Formula  Case  Theory  Remark  Result
a-InZnO (In:Zn = 2:1)  O atom (bonded to 1 In and 2 Zn; 3.35 Å from the defect) at an O vacancy holding two H (charge +2; as one H on metal and a hydroxyl; the missing O was bonded to 4 In; nearest metals In at 1.9 Å, In at 2.4 Å, In at 2.5 Å, In at 2.9 Å and Zn at 3.5 Å)  r2SCAN  not checked against measurements; a learned potential made the glass; without the cell's charged background, about 0.2 eV higher per unit of positive charge; with the core hole its sign may differ  initial-state O 1s binding-energy shift (relative to its element's mean in the defect-free film) -0.18 eV; initial-state O 1s binding-energy shift (relative to the same atom without the defect) 0.07 eV
gas-phase dissociation Mg(OH)(hfac) → Mg(hfac) + OH  hfac: hexafluoroacetylacetonato  r2SCAN-D4//ωB97X-D3(BJ)  not checked against measurements  bond dissociation energy at 0 K 4.64 eV